First-principles data

Q: What does r2SCAN give for the (0001) surface plane of BaLaY3Si3O13 (space group P6_3, no. 173) (remark: may be polar)?
A: The surface formation energy is 1.66 J m-2.

Task: estimate the r2SCAN result for the (021) surface plane of Tl4SiS4 (space group Cc, no. 9).
Answer: surface formation energy 0.15 J m-2

Q: What does r2SCAN give for the (10-12) surface plane of Re2C (space group P6_3/mmc, no. 194)?
A: The surface formation energy is 3.99 J m-2.

Q: What does r2SCAN give for the (110) surface plane of Re2OsAl2 (space group I4/mmm, no. 139)?
A: The surface formation energy is 2.58 J m-2.

Q: What does PBEsol give for the (010) surface plane of LiPd3H4 (space group Pbam, no. 55)?
A: The surface formation energy is 0.96 J m-2.

Q: What does r2SCAN+rVV10 give for the (331) surface plane of rock-salt cadmium telluride?
A: The surface formation energy is 0.42 J m-2.

Task: estimate the r2SCAN+rVV10 result for the (110) surface plane of carbon tetrafluoride (space group I-43m, no. 217).
Answer: surface formation energy 0.07 J m-2

Q: What does r2SCAN give for the (151) surface plane of Ta2Nb6B (space group Cmcm, no. 63)?
A: The surface formation energy is 2.57 J m-2.

Task: estimate the r2SCAN+rVV10 result for the (001) surface plane of ordered CdSb0.75As0.25 (space group P2_1, no. 4).
Answer: surface formation energy 0.55 J m-2

Task: estimate the r2SCAN+rVV10 result for the (102) surface plane of zinc indium telluride (space group I-4, no. 82).
Answer: surface formation energy 0.51 J m-2

Task: estimate the r2SCAN result for the (114) surface plane of scandium monosilicide (space group I4_1/amd, no. 141).
Answer: surface formation energy 1.38 J m-2

Task: estimate the r2SCAN result for the (501) surface of Hf2Zr6Ta2O21 (space group Ima2).
Answer: surface formation energy 1.74 J m-2